Calculated properties

* methylated a-SiO<sub>2</sub> representing SiOCH, with surface densities of 2.8 nm⁻² for Si-CH<sub>3</sub> and 1.4 nm⁻² for OH, methoxo(methyl)bis(methylcyclopentadienyl)hafnium adsorbed, 1.45 nm² cell: optB88-vdW//r2SCAN+rVV10 (remark: not checked against measurements; one patch of a glass that a learned potential made; the slab may have a lower form) molecular adsorption energy (negative if bound) -1.32 eV
* dissociation of gaseous As(NH<sub>2</sub>)<sub>3</sub> into As(NH<sub>2</sub>)<sub>2</sub> and NH<sub>2</sub>: r2SCAN-D4//ωB97X-D3(BJ) (remark: not checked against measurements) bond dissociation energy (BDE) at 0 K 2.80 eV
* AlCl₃(ads) on RuAl(100) with Al termination: optB88-vdW//rev-vdW-DF2 (remark: the same calculation in rev-vdW-DF2 missed its lab check) energy of adsorption (negative = exothermic) -2.57 eV, E<sub>f</sub> [reference phases: Al(s), HCl(g), H<sub>2</sub>(g)] -5.86 eV
* gas-phase ion-pair formation e⁻ + InCl(NMe2)2 → In(NMe2)2⁺ + Cl⁻ + e⁻: r2SCAN-D4//ωB97X-D3(BJ) (remark: not checked against measurements; a ground state's spin is unsure) thermodynamic energy threshold E<sub>thr</sub> at 0 K 6.80 eV
* initially bare Si0.5Ge0.5(100), with buckled dimers (p(2×2)), after adsorbing 1.6 HCl per nm², removal of one surface atom as SiCl(g), 1.23 nm² cell: RPBE//r2SCAN+rVV10 (remark: not checked against measurements; an upper bound; one random arrangement of the alloy) lowest removal energy found among the sites, with any ligands supplied by the surface 4.03 eV
* Pca2₁ HfO<sub>2</sub> with 18.8% Dy on cation sites, compensated by vacancies on 4.69% of O sites, stress-free, one quasi-random Hf26Dy6O61 cell, single domain, axis 1 the long one and 3 along the polarization as counted from fluorite: r2SCAN+rVV10 (remark: not checked against measurements; the polar phase is strongly distorted) stiffness tensor element c<sub>11</sub> 356 GPa, stiffness tensor element c<sub>22</sub> 405 GPa, stiffness tensor element c<sub>33</sub> 403 GPa, stiffness tensor element c<sub>23</sub> 138 GPa, stiffness tensor element c<sub>13</sub> 121 GPa, stiffness tensor element c<sub>12</sub> 132 GPa
* a parallel bilayer of BN sliding from Ab Bc to Ab Ca stacking, at -2% biaxial strain, sites lettered from the bottom, anions in capitals: LDA (remark: not checked against measurements) 2D elastic tensor component C<sub>11</sub> of one layer 338.8 N/m, 2D elastic tensor component C<sub>12</sub> of one layer 98.7 N/m
* indium gallium zinc oxide (R3m, No. 160), Ca<sub>Ga</sub>, with the pure elements as reservoirs: rev-vdW-DF2 with HSE06 band edges (remark: not checked against measurements) formation energy (E<sub>F</sub> = E<sub>g</sub>/2) -0.13 eV, most stable charge state with the Fermi level at midgap -1 e
* gaseous Rh(acac)(cod)⁺, doublet, cation of: (acetylacetonato)(1,5-cyclooctadiene)rhodium: ωB97X-D3(BJ) distance between the central Rh atom and a coordinating O atom 1.988 Å, center-to-ligand d<sub>min</sub>(Rh–C) 2.198 Å, longest Rh(center)–C(ligand) distance 2.213 Å, oxygen–rhodium–oxygen angle 93 degrees, O-Rh-cod angle 134 degrees
* aqueous-phase reaction between HF and Si(OH)(GeH<sub>3</sub>)(SiH<sub>3</sub>)<sub>2</sub> forming SiF(OH)(SiH<sub>3</sub>)<sub>2</sub> and GeH<sub>4</sub>, undissociated molecules at 1 mol/L in pure water, no explicit solvent: ωB97M-V/SMD//B3LYP-D4 (remark: checked against only a few measurements; the continuum hydrates HF too weakly) Gibbs free energy change for the reaction at 25 °C -116.8 kJ mol⁻¹, electronic energy difference ΔE<sub>el</sub> (products minus reactants) -108.2 kJ mol⁻¹
* diamond cubic Si (Fd-3m), Ge on Si's site next to interstitial H, charge +1, nearly C3v symmetry, local vibrational mode: the only one, an asymmetric Si-H-Ge stretch: PBEsol at r2SCAN's lattice (remark: the structure may be metastable in r2SCAN; rough, as the stretch pulls hard on its neighbours) harmonic mode frequency ω (64-site supercell, Brillouin zone sampled at one point) 1954 cm⁻¹
* post-reaction complex of the ligand exchange RuF₅ + AlH(CH₃)₂ → RuHF₄ + Al(CH₃)₂F in the gas phase, spin quartet: PW6B95-D3(BJ)//ωB97X-D3(BJ) (ωB97X-V for some structures) (remark: not checked against measurements) enthalpy relative to the separated reactants at 298 K -466.6 kJ mol⁻¹
* Cr adatom on a free-standing GaS monolayer containing a single top-layer S vacancy: rev-vdW-DF2 on r2SCAN+rVV10 geometries (remark: not checked against measurements; a trap on the path costs more to leave; from below, a trap on the path costs more to leave) through-sheet diffusion barrier from above, starting at the landing site 1.96 eV, crossing barrier from the lower face to the upper face, with the landed adatom as initial state 1.20 eV
* indium zinc oxide (amorphous, 1 In per 1 Zn), In atom (bonded to 6 O; 3.85 Å from the defect) at interstitial H (charge -1; as a hydroxyl; nearest metals Zn at 2.3 Å, In at 2.5 Å, In at 2.6 Å, In at 2.8 Å and In at 2.8 Å): LAK on r2SCAN geometries (remark: such values missed their lab check, which had only other elements; a learned potential made the glass; metals trap two of the electrons, and in HSE06 such forms are almost never as stable as charge +1; includes a lasting rearrangement of the glass) C_Q (e²qQ/h) of ¹¹⁵In 102 MHz
* gas-phase dissociative ionization e⁻ + HfCp(NH2)3 → Hf(NH2)3⁺ + Cp + 2 e⁻: ωB97M-V//ωB97X-D3(BJ) (remark: not checked against measurements) thermodynamic energy threshold E<sub>thr</sub> at 0 K 10.17 eV
* clean (0001) surface of ruthenium, C atom (in C10H9Ru; bonded to 2 C and Ru, and to Ru of the surface) of reacted RuCp2 (split into C10H9Ru (on Ru) and H (on Ru)), coverage 0.99 per nm²: PBEsol ΔSCF on r2SCAN+rVV10 geometries (remark: not checked against measurements; other products may be lower) C 1s core-level shift relative to C bonded to H, 2 C and Ru in gas-phase RuCp2 (adsorbate-free surface's work function added) -0.63 eV
* amorphous phase of In-Ga-Zn-O with 5:1:3 cation stoichiometry, O atom (bonded to 2 In and 1 Ga at 1.83 to 2.12 Å), defect-free, quenched sample 2: r²SCAN (remark: such values missed their lab check; a learned potential made the glass) ¹⁷O C_Q 4.79 MHz, asymmetry η<sub>Q</sub> of the quadrupole coupling tensor 0.15
* gaseous FeI(CO)2, name: dicarbonyliodoiron: binary-encounter-Bethe (BEB) theory on Hartree-Fock orbitals with an ωB97M-V threshold (remark: not checked against measurements; Hartree-Fock's electronic state may differ from DFT's) ionization rate constant K<sub>iz</sub> for Maxwellian electrons at T<sub>e</sub> = 2 eV 6.6e-16 m³/s, ionization rate constant K<sub>iz</sub> for Maxwellian electrons at T<sub>e</sub> = 3 eV 4.3e-15 m³/s, ionization rate constant K<sub>iz</sub> for Maxwellian electrons at T<sub>e</sub> = 5 eV 2.3e-14 m³/s, ionization rate constant K<sub>iz</sub> for Maxwellian electrons at T<sub>e</sub> = 10 eV 1e-13 m³/s
* alpha-aluminum, V<sub>Al</sub>-In<sub>Al</sub> pair, in the lowest form on its migration path: GGA-PBEsol (remark: this method missed its lab check) lowest principal elastic dipole moment (positive sign: defect expands the lattice) 0.7 eV, intermediate principal elastic dipole component (sign convention: positive = expansive) 2.5 eV, highest principal component of the elastic dipole tensor, P<sub>max</sub> (positive for expansion of the host) 2.6 eV
* dangling bond of Si3≡Si• type near the Si(001)/Si<sub>2</sub>N<sub>2</sub>O interface, 1.0 Å into the Si from interface 2, total charge 0, reaction: Si-H + H2O → Si-OH + H2: r2SCAN+rVV10 + transition-state theory with a kT/h prefactor (remark: one path at one site in one model; the bonds that change differ from those named; not checked against measurements) log10(k<sub>f</sub>/s⁻¹) with zero-point energy correction at 125 °C -1.3, log10(k<sub>f</sub>/s⁻¹) with zero-point energy correction at 400 °C 4.7, base-10 logarithm of the reverse rate constant (s⁻¹) including zero-point energy at 125 °C -1.9, base-10 logarithm of the reverse rate constant (s⁻¹) including zero-point energy at 400 °C 4.4
* one tin atom incorporated on the titanium sublattice of Al<sub>3</sub>Ti at 1.3 Å below the aluminum-terminated (110) face, Sn relaxes off the site: rev-vdW-DF2 (remark: this method missed its lab check on pure metals) substitution energy referenced to solid α-Sn and solid Ti 1.60 eV, energy of segregation from the corresponding site 4.0 Å deep to this site (negative if favorable) -0.63 eV
* cobalt cluster (n = 6) on a monolayer WS<sub>2</sub> support, unreacted with the surface: rev-vdW-DF2 (remark: the same calculation in r2SCAN+rVV10 missed its lab check; rests on an intact structure that is metastable against reacting with the surface) energy of the heaped or upright form less the flat-lying form -1.90 eV
* hydroxylated bixbyite In<sub>2</sub>O<sub>3</sub>(111) surface with a bridging OH density of 3.4 nm⁻², reaction O-H* + ZnCl2 → O-ZnCl* + HCl (first ligand exchange), 1.78 nm² cell: ωB97M-V//r2SCAN+rVV10 (remark: not checked against measurements) binding energy before reaction (negative if bound) -2.42 eV, reaction energy ΔE, separated reactants → separated products 0.00 eV, reaction energy from separated reactants to adsorbed products, before desorption -0.22 eV, desorption energy of the volatile product 0.21 eV
* orthorhombic HfO<sub>2</sub> (Pca21, No. 29) with 6.25% of its cations replaced by La, one (001) cation plane being filled before the adjacent one is started, and 1.56% of its O sites left vacant to balance the charge, stress-free, Hf30La2O63 cell, uniform polarization reversal with the polar and spacer layers swapping roles: HSE06 on r2SCAN+rVV10 geometries calculated bandgap energy (at the transition state) 5.10 eV